DFT results

r²SCAN predicts that scheelite-type SrZnF4 has a frequency of the lowest Γ-point optical mode (negative values denote imaginary frequencies) of 65.05 1/cm, a mean electronic dielectric constant ε∞ of 2.217, an isotropically averaged refractive index n(λ → ∞) of 1.489 and a Δn (ne − no) of -0.005. Experimentally, it has a refractive index of 1.455 (at 589 nm, mean index of uniaxial crystal).
SevenNet-l3i5 (machine-learned potential) gives MgIn2GeO6 (R-3) a frequency of the lowest Γ-point optical mode (negative values denote imaginary frequencies) of 107.9 1/cm.
GGA-PBEsol gives Fe3CoPd2 (P4/mmm) (lattice parameters set to Fe3CoNi2 values) a frequency of the lowest Γ-point optical mode (negative values denote imaginary frequencies) of 108.7 1/cm.
MACE-MPA-0 (machine-learned potential) predicts that In3Ga5P2As6 (R3m) (pressure: 3 GPa) has a frequency of the lowest Γ-point optical mode (negative values denote imaginary frequencies) of 23.98 1/cm.
r²SCAN predicts that VFeCoGa (F-43m) ((001) plane strained biaxially by +0.8%) (remark: doubtful) has a frequency of the lowest Γ-point optical mode (negative values denote imaginary frequencies) of 210.5 1/cm.
GGA-PBEsol predicts that LiTaRuPb (F-43m) has a frequency of the lowest Γ-point optical mode (negative values denote imaginary frequencies) of 134.0 1/cm, a mean electronic dielectric constant ε∞ of 23.87, an isotropically averaged refractive index n(λ → ∞) of 4.886 and a Δn (ne − no) of 0.000.
r²SCAN predicts that K2NiF4-type Rb2MgF4 (I4/mmm) has a frequency of the lowest Γ-point optical mode (negative values denote imaginary frequencies) of 83.02 1/cm, a mean electronic dielectric constant ε∞ of 2.077, an isotropically averaged refractive index n(λ → ∞) of 1.441 and a Δn (ne − no) of -0.005.
HSE gives BaPdBiO6 (P312) (lattice parameters set to BaPdSbO6 values) a frequency of the lowest Γ-point optical mode (negative values denote imaginary frequencies) of -686.8 1/cm.
r2SCAN+D3(BJ) gives Al4SeS3 (Cm) (on the lattice of Ga4SeS3) a frequency of the lowest Γ-point optical mode (negative values denote imaginary frequencies) of 76.05 1/cm.
GGA-PBEsol predicts that NbWAlCu (Pmm2) has a frequency of the lowest Γ-point optical mode (negative values denote imaginary frequencies) of -96.91 1/cm.
PET-MAD-S 1.6 (machine-learned potential) predicts that HfTaNbMo3 (Cmm2) has a frequency of the lowest Γ-point optical mode (negative values denote imaginary frequencies) of 50.84 1/cm.
GGA-PBEsol gives Nb2WZn (P4/mmm) a frequency of the lowest Γ-point optical mode (negative values denote imaginary frequencies) of 147.7 1/cm.